Calculations on O10Sn4Ti (space group P-1) with DFT-r2SCAN yield a density of 6.42 g/cm³, an energy above competing phases of 21 meV/atom and a cohesive energy of 5.18 eV/atom.
Calculations on As3Cd3La (space group Ama2) with DFT-r2SCAN yield an energy of formation of -0.7 eV/atom.
Calculations on Al2Ho2O7Sr (space group I4/mmm) with HSE06 with spin-orbit coupling where it matters, at 300 K (remark: without spin-orbit coupling) yield a density-of-states mass of the electrons in HSE06 of 0.56 mₑ.
Calculations on AlNd3Se6 (space group Cmc2_1) with G0W0@r2SCAN (remark: 4f levels left out) yield a calculated band gap by G0W0 of 3.07 eV.